Computed values

ordered TiGe0.25Si1.75 (C2) was studied in PBEsol, where its DOS within ~0.4 eV of E_F equals 0.354 states/eV per atom.